Simulation summary

cubic AsB in F-43m, interstitial Li diffusion, path: the lowest for long-range travel, charge +1
functional: r²SCAN
remark: not checked against measurements
activation barrier for hopping: 1.39 eV
pressure derivative of the migration barrier, dE_m/dP: 2.8 Å3
slope of migration energy vs. tensile biaxial strain in the (001) plane: -38 meV/%
min. dE_m/dε over orientations (uniaxial stress ∥ [110], tensile ε > 0): -42 meV/%
(∂E_m/∂ε)_max over orientations, uniaxial stress along [110], tension positive: 5 meV/%

non-crystalline TiO2 with 4.1 surface OH groups per square nanometer, reaction O-H* + MoCl5 → O-MoCl4* + HCl at a full inhibitor layer of trimethoxy(propyl)silane (bound by Si(nPr)(OMe)3 + H* → SiC5H13O2* + CH4O; 2.0 per nm²), 1.46 nm² cell, gas at 10 Pa
functional: transition-state theory on rev-vdW-DF2//r2SCAN+rVV10
remark: not checked against measurements; from a constrained structure, not a true saddle; one patch of a glass that a learned potential made; the separated products may be too high; with estimated vibrations
log₁₀ of the net reaction rate per surface site (s⁻¹) at 250 °C, side reactions ignored: -3.3
log₁₀ of the net reaction rate per surface site (s⁻¹) at 400 °C, side reactions ignored: -2.9
log₁₀ of the net reaction rate per surface site (s⁻¹) at 550 °C, side reactions ignored: -2.6

SeI3⁺ → I⁺ + SeI2 in the gas phase
functional: ωB97M-V//ωB97X-D3(BJ)
remark: not checked against measurements
dissociation energy at 0 K: 2.96 eV

low quartz (O2Si), F_i–C_O pair, charge +1, C1 symmetry, atom: the defect's C, with 1 F and 2 Si as neighbours
functional: r²SCAN
highest single-atom vibrational wavenumber with all other atoms frozen: 1080 1/cm
Einstein-oscillator wavenumber ν̃_E for one atom vibrating along its second-stiffest axis in an otherwise rigid lattice: 881 1/cm
lowest principal Einstein frequency of the atom with the rest of the lattice held fixed: 499 1/cm